First-principles data

the RPA on formation and cohesion (on r2SCAN's orbitals) run on Rh₆Zr₂B (space group Fm-3m, #225) (remark: from hcp Zr) finished: formation energy by the RPA = -0.84 eV per atom